{"formula": "BaCdSiS4", "sg": "Ama2, #40", "xc": "DFT (PBEsol)", "algebraically smallest principal piezoelectric strain constant under a polar-axis field [pC/N]": 0.8, "highest piezoelectric coupling k² for thickness-shear vibration [%]": 1.5, "highest e31,f of a substrate-clamped film [C/m²]": 0.12, "highest thin-film figure of merit for energy harvesting (e31,f²/ε) [GPa]": 0.2}
{"formula": "Sc3Zr3TaN8", "sg": "C2/m, #12", "xc": "DFT (r2SCAN)", "B0 [GPa]": 219}
{"formula": "Bi4S5", "sg": "I4/m, #87", "xc": "r2SCAN+rVV10", "crystallographic density Dx [g cm⁻³]": 6.79, "energy above the lowest-energy combination of other phases [meV atom⁻¹]": 162, "cohesive energy [eV atom⁻¹]": 3.10, "DOS at EF [per eV per atom]": 0.48}
{"formula": "CoMn3N4", "sg": "Pm-3m, #221", "xc": "DFT (r2SCAN)", "B0 [GPa]": 234}
{"formula": "K8Pd6Se13", "sg": "R-3m, #166", "xc": "DFT (r2SCAN)", "formation energy from the elements [eV atom⁻¹]": -0.8}
{"formula": "HgZn3Sb8", "sg": "P2_1, #4", "xc": "hybrid DFT (HSE06)", "calculated band gap [eV]": 1.0}
{"formula": "Pt2GeP2S", "sg": "Pm, #6", "case": "temperature: 300", "xc": "Boltzmann equation in PET-MAD, on a structure that the potential relaxed and DFT didn't", "wave-like tunneling fraction of κL at room temperature from the Boltzmann transport equation with a machine learning potential [%]": 0.16, "relative weight of the four-phonon channel in the scattering of phonons that carry heat, from MLIP-based Boltzmann transport at room temperature [%]": 3.3, "phonon MFP at 50% of cumulative κL at room temperature from the Boltzmann transport equation with an MLIP [nm]": 175.6, "a-axis lattice thermal conductivity at room temperature (BTE, machine-learned potential) [W/mK]": 31.02, "lattice thermal conductivity κb at room temperature from BTE calculations with an ML potential [W/mK]": 40.93, "lattice thermal conductivity κL in the c direction at room temperature from the phonon BTE with a machine learning interatomic potential [W/mK]": 32.40}
{"formula": "PdAu3H", "sg": "P3m1, #156", "xc": "DFT (r2SCAN)", "net magnetic moment μ [μ_B/atom]": 0.0}
{"formula": "CaMn4O5", "sg": "R-3m, #166", "xc": "r2SCAN+U", "G-modulus [GPa]": 67, "tensile modulus [GPa]": 176}
{"formula": "Al2Mo3O8", "sg": "P63mc", "case": "no spin", "xc": "DFT (r2SCAN)", "crystallographic density Dx [g cm⁻³]": 5.84, "cohesive energy [eV atom⁻¹]": 6.01}
{"formula": "(101)-oriented β1-PdZn surface", "xc": "DFT (r2SCAN)", "surface formation energy [J/m2]": 1.3}
{"formula": "ZnSeO3", "sg": "Pnma, #62", "xc": "r2SCAN+rVV10", "crystallographic density Dx [g cm⁻³]": 5.67, "energy above the lowest-energy combination of other phases [meV atom⁻¹]": 23, "cohesive energy [eV atom⁻¹]": 3.80, "expt.": "ZnSeO3 (orthorhombic): density 4.75 g/cm³ (calculated from X-ray cell)"}
{"formula": "TiRuBeSn", "sg": "F-43m", "xc": "DFT (r2SCAN)", "net magnetic moment μ [μ_B/atom]": 0.0}
{"formula": "(10-11)-oriented Sc2SiBSe surface", "sg": "P-6m2, #187", "xc": "DFT (r2SCAN)", "surface formation energy [J/m2]": 1.4}
{"formula": "GaF", "sg": "P4/nmm", "xc": "r2SCAN+rVV10", "volume per atom [A^3/atom]": 15}
{"formula": "Cs8NaYZr3As8", "sg": "P222, #16", "xc": "hybrid DFT (HSE06)", "calculated energy gap including spin-orbit interaction [eV]": 1.21}